Calculated properties

With DFT-r2SCAN, we obtain for Ba on In's site in InAl3P4 (P-43m) (an ordered alloy) a Bader charge of the Ba atom in charge state +1 of 1.34 e, a Bader charge of the Ba atom in charge state 0 of 1.30 e and a Bader charge of the Ba atom in charge state -1 of 1.29 e.
Calculations on Ba on Hf's site in 1T-HfS2 (P-3m1) with r2SCAN+rVV10 yield a Bader charge of the Ba atom in charge state +2 of 1.54 e, a Bader charge of the Ba atom in charge state 0 of 1.47 e, a Bader charge of the Ba atom in charge state -1 of 1.41 e and a Bader charge of the Ba atom in charge state -2 of 1.33 e.